Calculated properties

PBE0-D3(BJ)//ωB97X-D3(BJ) predicts that the reaction of TaCl5 with PH3 to form Ta(PH2)Cl4 and HCl in the gas phase (remark: the same calculation in ωB97M-V missed its lab check on activation energies; the saddle lies below the separated products) has an activation enthalpy at 298 K (from separated reactants, singlet path) of 73.0 kJ/mol.
r2SCAN+rVV10 predicts that a loss peak (mostly the O-H stretch of weakly hydrogen-bonded OH bonded to two Hf; the lower in wavenumber of 2 such) in the infrared difference spectrum (after less before, reacting groups only, field normal to the surface, 20 cm-1 line width) of the step O-H* + O-HfCl3* → (O)2HfCl2* + HCl (earlier: HfCl4 binds at O-H and loses Cl as HCl) on amorphous HfO2 surface carrying 6.7 × 10¹⁴ OH/cm² (cell area 1.2 nm²) (remark: such values missed their lab check in r2SCAN+rVV10; one small patch, and a learned potential made the glass; the product may have lower forms) has a harmonic wavenumber of 3674 cm-1.
LC-ωPBE-D3(BJ)/SMD//B3LYP-D4 predicts that the NH3-facilitated splitting of the Si–N linkage of Si(NHSiH3)F2-NHSiH3 (a molecular model of silicon nitride) by water in aqueous media (associative attack at 1 molar etchant, with 3 more water molecules included explicitly) (remark: this method missed its lab check) has a Gibbs energy of the reactant complex relative to the separated reactants (25 °C) of 28.4 kJ/mol, a Gibbs energy of the first transition state relative to the separated reactants (Si-O forms and H transfer, 25 °C) of 41.8 kJ/mol, a Gibbs energy of the first intermediate relative to the separated reactants (adduct, 25 °C) of -19.5 kJ/mol, a Gibbs energy of the second transition state relative to the separated reactants (H transfer, 25 °C) of 3.9 kJ/mol, a Gibbs energy of the second intermediate relative to the separated reactants (adduct, 25 °C) of -2.0 kJ/mol and a Gibbs energy of the third intermediate relative to the separated reactants (adduct, 25 °C) of 14.4 kJ/mol.
r2SCAN+rVV10 gives the etch step Br2(g) → Br (on a further Si) + Br (on the site's own Si), with the surface's Si-Si parted, and Si-H formed (the first reaction of Br2 near the Si-H end group's bond of (*Si)(*SiH)2SiH) on hydrogen-terminated silicon (110) with one Si-H bond per top-layer atom (1.25 nm² surface cell) (remark: not checked against measurements) an adsorption energy before reaction (negative if bound) of -0.29 eV and a reaction energy (from the separated reactants to the product) of -0.56 eV.
HSE06 predicts that a substitutional oxygen impurity at the fluorine site (O(F)) in rutile magnesium fluoride has a distance from the O atom to its nearest neighbour, F (charge +3) of 1.37 Å and a displacement of the O atom from the lattice site (charge +3) of 1.71 Å.
HSE06-D3(BJ)//r2SCAN+rVV10 gives the reaction CH3* + H* → CH2* + H2(g) (elimination from an adsorbed fragment; the group's H leaves with the other site's H) at two bonded surface atoms (Si-CH3 and C-H) on otherwise H-terminated 4H-SiC(11-20) (1.07 nm² supercell) (remark: not checked against measurements) a reaction energy (to the separated products, at the best site found) of 3.40 eV.
HSE06 on r2SCAN geometries gives an In atom (bonded to 5 O at 2.04 to 2.19 Å) in amorphous indium gallium zinc oxide with an atomic ratio of In:Ga:Zn = 3:1:1 (undefected host, quenched structure no. 7) (remark: such values missed their lab check, which had only other elements; a learned potential made the glass) a quadrupole coupling C_Q of ¹¹⁵In of 323 MHz.
DD-PBE0 on HSE06 geometries gives a substitutional hafnium impurity at the aluminum site complexed with a substitutional yttrium impurity at the aluminum site (Hf(Al)–Y(Al)) in sapphire (alumina) (charge 0, spin 1/2, about C3 symmetry, nucleus: O with 2 Al at 1.83 to 1.85 Å, 1 Hf at 2.14 Å and 1 Y at 2.28 Å, 2.14 Å from the atom with the most spin, mean of 3 alike) an isotropic ¹⁷O hyperfine coupling a of -6.23 MHz, an axial ¹⁷O hyperfine coupling b (A∥ = a + 2b) of -3.98 MHz, a quadrupole coupling eQVzz/h of ¹⁷O of -3.35 MHz and a net spin on the atom (in its Voronoi cell) of 0.047 electrons.